First-principles data

Task: estimate the result of a collision-limit estimate on ωB97M(2)//PBE0-D3(BJ) for the gas-phase reaction MgCp(OSiMe3) → MgCp + OSiMe3 (remark: not checked against measurements).
Answer: upper limit of log10 k∞ (k∞ in s⁻¹) at 200 °C -34.5, upper limit of log10 k∞ (k∞ in s⁻¹) at 300 °C -25.2 and upper limit of log10 k∞ (k∞ in s⁻¹) at 400 °C -18.7

Q: What does a collision-limit estimate on CCSD(T)//PBE0-D3(BJ) give for the gas-phase reaction In(SiH3)Cl2 → InCl2 + SiH3 (remark: not checked against measurements)?
A: The upper limit of log10 k∞ (k∞ in s⁻¹) at 200 °C is -10.4, the upper limit of log10 k∞ (k∞ in s⁻¹) at 300 °C is -5.5 and the upper limit of log10 k∞ (k∞ in s⁻¹) at 400 °C is -2.0.

Task: estimate the result of a collision-limit estimate on CCSD(T)//PBE0-D3(BJ) for the gas-phase reaction VMe4 → VMe3 + Me (remark: not checked against measurements; a large T1 diagnostic).
Answer: upper limit of log10 k∞ (k∞ in s⁻¹) at 400 °C -0.1

Task: estimate the result of a collision-limit estimate on CCSD(T)//PBE0-D3(BJ) for the gas-phase reaction WOF4(PH3) → WOF4 + PH3 (remark: not checked against measurements).
Answer: upper limit of log10 k∞ (k∞ in s⁻¹) at 200 °C 11.8 and upper limit of log10 k∞ (k∞ in s⁻¹) at 300 °C 12.6

Task: estimate the result of a collision-limit estimate on ωB97M(2)//PBE0-D3(BJ) for the gas-phase reaction AlMeCl2(NCMe) → AlMeCl2 + MeCN (NCMe: acetonitrile) (remark: not checked against measurements).
Answer: upper limit of log10 k∞ (k∞ in s⁻¹) at 200 °C 6.8, upper limit of log10 k∞ (k∞ in s⁻¹) at 300 °C 8.7 and upper limit of log10 k∞ (k∞ in s⁻¹) at 400 °C 10.0

Q: What does a collision-limit estimate on ωB97M(2)//PBE0-D3(BJ) give for the gas-phase reaction W(PF3)5 → W(PF3)4 + PF3 (remark: not checked against measurements)?
A: The upper limit of log10 k∞ (k∞ in s⁻¹) at 200 °C is -2.8, the upper limit of log10 k∞ (k∞ in s⁻¹) at 300 °C is 1.0 and the upper limit of log10 k∞ (k∞ in s⁻¹) at 400 °C is 3.6.

Q: What does a collision-limit estimate on CCSD(T)//PBE0-D3(BJ) give for the gas-phase reaction PtI2 → PtI + I (remark: not checked against measurements; spin-orbit coupling is treated only roughly; a large T1 diagnostic; the program warned about an electronic state)?
A: The upper limit of log10 k∞ (k∞ in s⁻¹) at 200 °C is -8.5, the upper limit of log10 k∞ (k∞ in s⁻¹) at 300 °C is -4.1 and the upper limit of log10 k∞ (k∞ in s⁻¹) at 400 °C is -0.9.

Q: What does a collision-limit estimate on ωB97M-V//PBE0-D3(BJ) give for the gas-phase reaction ZnCl2(AsH3) → ZnCl2 + AsH3 (remark: not checked against measurements; at the collision or kT/h limit)?
A: The upper limit of log10 k∞ (k∞ in s⁻¹) at 400 °C is 13.1.